Calculated properties

ordered TiSi0.5Ge0.5 in Pmmm, No. 47, [001], [100] shear strain component = +1.5% by DFT (LDA) => density of states within about 0.2 eV of the Fermi level 0.575 states/eV per atom, mean Fermi velocity 3.812 10⁵ m/s, energy relative to the unstrained cell 0.608 meV/atom, shear stress 0.914 GPa
ZnNiRhMn in Pmmm, No. 47 by PBEsol+SOC => density of states within about 0.2 eV of the Fermi level 0.468 states/eV per atom, largest spin moment on one atom 3.393 μB, largest orbital moment on one atom, in size 0.022 μB
white tin (Sn) by DFT (LDA) => density of states within about 0.2 eV of the Fermi level 0.489 states/eV per atom, mean Fermi velocity 12.45 10⁵ m/s
ZrTe2 in P63mc by HSE06+D3(BJ) => density of states within about 0.2 eV of the Fermi level 0.166 states/eV per atom